A15 niobium-germanium, Zn_Ge, sublattice concentration 1/8; DFT-PBEsol; density of states within about 0.4 eV of the Fermi level: 1.121 states/eV per atom
In1 Ni6 Sn1 [#187], neutral C_i, 24-atom simulation cell; mBEEF; density of states within about 0.4 eV of the Fermi level: 0.701 states/eV per atom